Relaxed structures from a DFT study of CH3CNCH3 adsorbed on Al-terminated NiAl(100)

They can include metastable forms and reference structures, such as a clean host or a free molecule. Learned potentials proposed many of the starting structures, and made any amorphous part.

A slab (Al48C3H6NNi36), relaxed in rev-vdW-DF2 with the first 48 atoms held:
94
Lattice="10.3862 0 0 -3.9947 9.5872 0 0 0 25" pbc="T T F"
Al 1.997 0.4 6
Al 5.992 1.198 6
Al -0.399 1.997 6
Al 3.595 2.796 6
Al 7.59 3.595 6
Al 1.198 4.394 6
Al 5.193 5.193 6
Al -1.198 5.992 6
Al 2.796 6.791 6
Al 6.791 7.59 6
Al 0.399 8.389 6
Al 4.394 9.188 6
Ni 0 0 7.44
Ni 3.995 0.799 7.44
Ni 7.989 1.598 7.44
Ni 1.598 2.397 7.44
Ni 5.593 3.196 7.44
Ni -0.799 3.995 7.44
Ni 3.196 4.794 7.44
Ni 7.19 5.593 7.44
Ni 0.799 6.392 7.44
Ni 4.794 7.19 7.44
Ni -1.598 7.989 7.44
Ni 2.397 8.788 7.44
Al 1.997 0.4 8.881
Al 5.992 1.198 8.881
Al -0.399 1.997 8.881
Al 3.595 2.796 8.881
Al 7.59 3.595 8.881
Al 1.198 4.394 8.881
Al 5.193 5.193 8.881
Al -1.198 5.992 8.881
Al 2.796 6.791 8.881
Al 6.791 7.59 8.881
Al 0.399 8.389 8.881
Al 4.394 9.188 8.881
Ni 0 0 10.321
Ni 3.995 0.799 10.321
Ni 7.989 1.598 10.321
Ni 1.598 2.397 10.321
Ni 5.593 3.196 10.321
Ni -0.799 3.995 10.321
Ni 3.196 4.794 10.321
Ni 7.19 5.593 10.321
Ni 0.799 6.392 10.321
Ni 4.794 7.19 10.321
Ni -1.598 7.989 10.321
Ni 2.397 8.788 10.321
Al 2.017 0.364 11.768
Al 5.991 1.205 11.812
Al -0.44 2.001 11.768
Al 3.633 2.79 11.752
Al 7.586 3.594 11.809
Al 1.178 4.427 11.752
Al 5.207 5.179 11.761
Al -1.192 5.993 11.812
Al 2.778 6.798 11.761
Al 6.815 7.586 11.759
Al 0.4 8.384 11.809
Al 4.381 9.208 11.759
Ni 1.602 2.403 12.979
Ni 4.8 7.2 13.134
Ni 0.001 0.002 13.172
Ni 3.193 4.79 13.178
Ni 3.944 0.821 13.343
Ni 8.001 1.605 13.35
Ni 5.562 3.203 13.348
Ni -0.758 3.955 13.345
Ni 7.168 5.62 13.252
Ni 0.817 6.366 13.349
Ni -1.596 8.002 13.349
Ni 2.431 8.778 13.253
Al 3.493 2.818 14.623
Al 1.259 4.307 14.624
Al 5.153 5.243 14.609
Al 2.859 6.773 14.609
Al 6.742 7.62 14.612
Al 4.441 9.154 14.612
Al 1.929 0.453 14.68
Al 5.982 1.176 14.654
Al -0.323 1.954 14.681
Al 7.58 3.628 14.65
Al -1.215 5.974 14.654
Al 0.434 8.393 14.65
N 2.071 3.104 16.004
C 1.212 1.815 16.064
H 3.06 4.59 17.117
C 2.458 3.687 17.307
H 0.281 0.419 17.397
C 0.893 1.332 17.471
H 3.068 2.989 17.902
H 1.579 3.981 17.901
H 1.79 1.067 18.058
H 0.309 2.059 18.063

A slab (Al48C3H6NNi36), relaxed in rev-vdW-DF2 with the first 48 atoms held:
94
Lattice="10.3862 0 0 -3.9947 9.5872 0 0 0 25" pbc="T T F"
Al 1.997 0.4 6
Al 5.992 1.198 6
Al -0.399 1.997 6
Al 3.595 2.796 6
Al 7.59 3.595 6
Al 1.198 4.394 6
Al 5.193 5.193 6
Al -1.198 5.992 6
Al 2.796 6.791 6
Al 6.791 7.59 6
Al 0.399 8.389 6
Al 4.394 9.188 6
Ni 0 0 7.44
Ni 3.995 0.799 7.44
Ni 7.989 1.598 7.44
Ni 1.598 2.397 7.44
Ni 5.593 3.196 7.44
Ni -0.799 3.995 7.44
Ni 3.196 4.794 7.44
Ni 7.19 5.593 7.44
Ni 0.799 6.392 7.44
Ni 4.794 7.19 7.44
Ni -1.598 7.989 7.44
Ni 2.397 8.788 7.44
Al 1.997 0.4 8.881
Al 5.992 1.198 8.881
Al -0.399 1.997 8.881
Al 3.595 2.796 8.881
Al 7.59 3.595 8.881
Al 1.198 4.394 8.881
Al 5.193 5.193 8.881
Al -1.198 5.992 8.881
Al 2.796 6.791 8.881
Al 6.791 7.59 8.881
Al 0.399 8.389 8.881
Al 4.394 9.188 8.881
Ni 0 0 10.321
Ni 3.995 0.799 10.321
Ni 7.989 1.598 10.321
Ni 1.598 2.397 10.321
Ni 5.593 3.196 10.321
Ni -0.799 3.995 10.321
Ni 3.196 4.794 10.321
Ni 7.19 5.593 10.321
Ni 0.799 6.392 10.321
Ni 4.794 7.19 10.321
Ni -1.598 7.989 10.321
Ni 2.397 8.788 10.321
Al 2.03 0.411 11.771
Al 5.984 1.186 11.758
Al -0.395 1.992 11.778
Al 3.587 2.799 11.778
Al 7.595 3.602 11.763
Al 1.169 4.385 11.769
Al 5.187 5.196 11.778
Al -1.209 5.976 11.77
Al 2.794 6.825 11.771
Al 6.793 7.559 11.769
Al 0.413 8.409 11.774
Al 4.4 9.181 11.779
Ni 7.945 1.621 13.21
Ni 5.63 3.164 13.209
Ni 3.127 4.844 13.183
Ni 0.779 6.407 13.196
Ni -1.576 7.977 13.196
Ni -3.922 9.543 13.184
Ni 4.032 0.835 13.324
Ni 1.587 2.398 13.286
Ni -0.836 3.963 13.303
Ni 7.175 5.546 13.303
Ni 4.799 7.181 13.286
Ni 2.416 8.836 13.325
Al 2.022 0.385 14.621
Al -0.416 1.927 14.614
Al 3.591 2.877 14.6
Al 1.168 4.414 14.616
Al 5.134 5.15 14.614
Al -1.188 6.008 14.619
Al 2.773 6.807 14.621
Al 6.821 7.569 14.617
Al 0.388 8.372 14.621
Al 4.469 9.216 14.601
Al 6.004 1.217 14.684
Al 7.591 3.598 14.702
N 6.389 1.802 16.507
C 7.117 2.898 16.547
H 5.349 0.237 17.445
C 5.928 1.127 17.723
H 8.109 4.403 17.729
C 7.505 3.496 17.865
H 6.783 0.813 18.344
H 5.287 1.793 18.323
H 8.086 2.776 18.469
H 6.61 3.757 18.457
